Simulation summary

crystal & case & method & remark & C_Q (e²qQ/h) of ¹⁷O [MHz] \\
\hline
amorphous indium-gallium oxide (2:1 In:Ga) & O atom (bonded to 3 In at 2.07 to 2.11 Å), defect-free, quenched sample 6 & r²SCAN with semicore states & such values missed their lab check; a learned potential made the glass & 2.82 \\
amorphous indium-gallium oxide (1:5 In:Ga) & O atom (bonded to 3 Ga at 1.85 to 1.89 Å) (the lower in coupling of 2 such), defect-free, quenched sample 4 & LAK on r²SCAN geometries & such values missed their lab check; a learned potential made the glass & 4.83 \\
amorphous oxide with a metal composition of In:Ga:Zn = 2:3:1 & O atom (bonded to 2 Ga and 1 Zn; 3.32 Å from the defect) at an O vacancy with one H 2.0 Å away (charge -1; as H on metal; the missing O was bonded to 1 In and 2 Ga; the metals nearest to the vacant site are In at 1.5 Å, Ga at 2.0 Å, Ga at 2.6 Å, Zn at 3.3 Å and Ga at 3.4 Å) & LAK on r²SCAN geometries & such values missed their lab check; a learned potential made the glass; it may ionize in a larger cell; metals trap two of the electrons, and in HSE06 such forms are almost never as stable as charge +1 & 5.02 \\